First-principles data

Formula  Symmetry  Method  m*h,∥c [mₑ]  Hole effective mass along b [mₑ]  Hole eff. mass (a direction) [mₑ]
orthorhombic BiI5O15Rb2  Aem2  r2SCAN meta-GGA  2.3  2.7  5.3